Pb2Th5O11F2 (Imm2)
functional: r²SCAN
magnetic moment: 0.00 μB per atom